First-principles data

BaFeO₈S₂ (P3̄m1), uniaxially strained by +0.75% along [0001] by PET-OMat-S (machine-learned potential) => cell volume per atom 15.2 Å³ per atom
Ge₃IrSr (I4mm), uniaxially strained by +0.75% along [110] by PBEsol => electronic density of states near the Fermi level (within about 0.2 eV) 0.335 states/eV per atom, ΔE vs. the undeformed cell 0.353 meV/atom, uniaxial stress (tension positive) 0.779 GPa